Calculated properties

Within ωB97M-V//ωB97X-D3(BJ), the gas-phase formation of B(CH3)2(SCH3) and CH4 from B(CH3)3 and CH3SH by protonolysis (remark: this method missed its lab check on activation energies) is found to have an activation enthalpy at 298 K relative to the separated reactants on the singlet surface of 89.4 kJ/mol.

Within ωB97M-V//ωB97X-D3(BJ), the CpRh(C4H6) + CH3SH gas-phase protolysis to Rh(CH2CHCHCH2)(CH3S) + CpH (remark: this method missed its lab check on activation energies; the saddle lies below the separated products; part of the path wasn't followed, so the barrier may be higher) is found to have an activation enthalpy at 298 K relative to the separated reactants on the singlet surface of 99.9 kJ/mol.

Within r2SCAN-D4//ωB97X-D3(BJ), the protolytic cleavage of a ligand from ZrCl4 by HN(CH3)2 yielding Zr(N(CH3)2)Cl3 and HCl in the gas phase (remark: the same calculation in ωB97M-V missed its lab check on activation energies; the saddle lies below the separated products) is found to have an activation enthalpy at 298 K relative to the separated reactants on the singlet surface of 50.4 kJ/mol.

Within PW6B95-D3(BJ)//ωB97X-D3(BJ), MoOCl3(g) + HN(CH3)2(g) → MoO(N(CH3)2)Cl2(g) + HCl(g) (remark: the same calculation in ωB97M-V missed its lab check on activation energies) is found to have a ΔH‡(298 K) relative to separated reactants on the doublet surface of 15.6 kJ/mol.

the gas-phase formation of AlI3 and HF from AlFI2 and HI by protonolysis was studied in CCSD(T)//ωB97X-D3(BJ) (remark: the same calculation in ωB97M-V missed its lab check on activation energies; the saddle lies below the separated products; its basis overbinds saddles with such heavy atoms, so the barrier is probably too low), where its activation enthalpy at 298 K relative to the separated reactants on the singlet surface equals 8.0 kJ/mol.

Within ωB97M-V//ωB97X-D3(BJ) (ωB97X-V for some structures), the gas-phase insertion W(CH3)6 + SiCl2 → W(SiCl2CH3)(CH3)5 (remark: this method missed its lab check on activation energies) is found to have an activation enthalpy at 298 K relative to the separated reactants on the singlet surface of -8.2 kJ/mol.

Within ωB97M-V//ωB97X-D3(BJ), the gas-phase formation of NbBrCl4 and HCl from NbCl5 and HBr by protonolysis (remark: this method missed its lab check on activation energies) is found to have an activation enthalpy at 298 K relative to the separated reactants on the singlet surface of 20.9 kJ/mol.

the gas-phase oxidative addition Rh(hfac)(CO)2 + Si2H6 → Rh(SiH3)2(hfac)(CO)2 (hfac: hexafluoroacetylacetonate) was studied in PBE0-D3(BJ)//ωB97X-D3(BJ) (remark: the same calculation in ωB97M-V missed its lab check on activation energies), where its activation enthalpy at 298 K relative to the separated reactants on the singlet surface equals 65.2 kJ/mol.

Within ωB97M-V//ωB97X-D3(BJ), the vapor-phase exchange reaction [Sb(N(CH3)2)3] + Si2H6 → [SbH(N(CH3)2)2] + CH3N(CH3)SiH2SiH3 (remark: not checked against measurements) is found to have an activation enthalpy at 298 K relative to the separated reactants on the singlet surface of 52.1 kJ/mol.

the gas-phase protolysis TaH3Cp2 + HCl → TaH2Cp2Cl + H2 was studied in PBE0-D3(BJ)//ωB97X-D3(BJ) (remark: the same calculation in ωB97M-V missed its lab check on activation energies), where its activation enthalpy at 298 K relative to the separated reactants on the singlet surface equals 66.9 kJ/mol.

Within r2SCAN-D4//ωB97X-D3(BJ), the gas-phase silylation MnCp2 + SiH4 → Mn(SiH3)Cp + CpH (remark: not checked against measurements; a ground state's spin is unsure) is found to have an activation enthalpy at 298 K (from separated reactants, sextet path) of 106.9 kJ/mol.

Within ωB97M-V//ωB97X-D3(BJ), the gas-phase protolysis WH2Cp2 + CH3SH → WH(CH3S)Cp2 + H2 (remark: this method missed its lab check on activation energies) is found to have an activation enthalpy at 298 K relative to the separated reactants on the singlet surface of 207.1 kJ/mol.

Within r2SCAN-D4//ωB97X-D3(BJ), the homogeneous gas reaction SnCl4 + GeH3 → SnCl3 + GeH3Cl (abstraction route) (remark: the same calculation in ωB97M-V missed its lab check on activation energies) is found to have a ΔH‡(298 K) relative to separated reactants on the doublet surface of -11.2 kJ/mol.

Within r2SCAN-D4//ωB97X-D3(BJ), the gas-phase formation of Ta(CH3CH2O)Br4 and HBr from TaBr5 and CH3CH2OH by protonolysis (remark: the same calculation in ωB97M-V missed its lab check on activation energies) is found to have an activation enthalpy at 298 K relative to the separated reactants on the singlet surface of -21.7 kJ/mol.

the gas-phase reaction Hf(CH3O)(MeCp)2(CH3) + HOSiH2OSiH2OH → Hf(OSiH2OSiH2OH)(CH3O)(MeCp)2 + CH4 (path: direct proton transfer from the second OH; second reactant: a molecular model of a pair of neighbouring silanols; surface modeled: silica) was studied in ωB97M-V//ωB97X-D3(BJ) (remark: not checked against measurements), where its activation enthalpy at 298 K relative to the separated reactants on the singlet surface equals -3.0 kJ/mol.

Within PBE0-D3(BJ)//ωB97X-D3(BJ), the gas-phase silylation Co(tmeda)Cl2 + SiH2Cl2 → Co(SiHCl2)(tmeda)Cl + HCl (tmeda: tetramethylethylenediamine) (remark: not checked against measurements) is found to have an enthalpy of activation at 298 K relative to the separated reactants on the quartet path of 120.2 kJ/mol.

Al(CH3CH(CH3)O)(CH3O)(CH3) + CH3OH → Al(CH3CH(CH3)O)(CH3O)2 + CH4 (gas phase) was studied in PW6B95-D3(BJ)//ωB97X-D3(BJ) (remark: the same calculation in ωB97M-V missed its lab check on activation energies), where its activation enthalpy at 298 K relative to the separated reactants on the singlet surface equals -10.5 kJ/mol.

Within r2SCAN-D4//ωB97X-D3(BJ), the gas-phase protolysis MoHCp(CO)3 + HCl → MoHCl(CO)3 + CpH (remark: the same calculation in ωB97M-V missed its lab check on activation energies) is found to have an activation enthalpy at 298 K relative to the separated reactants on the singlet surface of 124.0 kJ/mol.

the gas-phase oxidative addition RhCp + H2S → RhHCp(SH) was studied in ωB97M-V//ωB97X-D3(BJ) (remark: this method missed its lab check on activation energies; spin-contaminated), where its activation enthalpy at 298 K relative to the separated reactants on the singlet surface equals -53.7 kJ/mol.

the gas-phase formation of Hf(PH2)I3 and HI from HfI4 and PH3 by protonolysis was studied in PBE0-D3(BJ)//ωB97X-D3(BJ) (remark: the same calculation in ωB97M-V missed its lab check on activation energies; the saddle lies below the separated products), where its activation enthalpy at 298 K relative to the separated reactants on the singlet surface equals 118.5 kJ/mol.

the gas-phase protolysis MnCp2 + HCl → MnCpCl + CpH was studied in ωB97M-V//ωB97X-D3(BJ) (remark: this method missed its lab check on activation energies; a ground state's spin is unsure; a lower saddle may exist), where its activation enthalpy at 298 K (from separated reactants, sextet path) equals 7.7 kJ/mol.

Within r2SCAN-D4//ωB97X-D3(BJ), the gas-phase formation of BBr(OH)2 and HBr from BBr2OH and H2O by protonolysis (remark: the same calculation in ωB97M-V missed its lab check on activation energies) is found to have an activation enthalpy at 298 K relative to the separated reactants on the singlet surface of 13.9 kJ/mol.

Within r2SCAN-D4//ωB97X-D3(BJ), the gas-phase ligand exchange Cu(dmap)2 + SiH(CH3)3 → CuH(dmap) + Si(CH3)3(OCH(CH2N(CH3)2)(CH3)) (dmap: 1-dimethylamino-2-propoxide) (remark: not checked against measurements; the saddle lies below the separated products) is found to have a ΔH‡(298 K) relative to separated reactants on the doublet surface of 39.4 kJ/mol.

Within PBE0-D3(BJ)//ωB97X-D3(BJ), the gas-phase protolysis RhF6 + CH3CH2OH → Rh(CH3CH2O)F5 + HF (remark: the same calculation in ωB97M-V missed its lab check on activation energies) is found to have an enthalpy of activation at 298 K relative to the separated reactants on the quartet path of -29.1 kJ/mol.